DFT results

one H2O molecule on suspended single-layer hexagonal BN containing a triangular four-atom vacancy, one N and its three neighbours removed, with 6 edge atoms each passivated by a single H (in its physisorption well) was studied in r2SCAN+rVV10, where its shortest H(molecule)–N(sheet) distance equals 2.45 Å, its maximum O–H bond distance in the guest molecule equals 0.969 Å, its maximum displacement magnitude u_max among sheet atoms equals 0.24 Å and its total magnetic moment equals 0.00 μB.